DFT results

beta-Al2TiO5, Zr on the Ti site, on 1 of 6 sublattice sites by HSE06 hybrid DFT (remark: doubtful: it includes the strain energy of another functional's geometry) -> substitution energy -0.41 eV
B5N3P2 (Imm2, orthorhombic), neutral B on the P site, vs. pure elements, 70 atoms/cell by HSE06 hybrid DFT (remark: doubtful: it includes the strain energy of another functional's geometry) -> ΔEf 0.97 eV
LuTlS2 (R-3m, rhombohedral), (11-20) facet, 5.8 Å thick film by GAM -> IP 4.29 eV
CuInSn (P42/mmc, tetragonal), (1 0 1) facet, 7.3 Å thick film by HSE12 -> work function φ 4.16 eV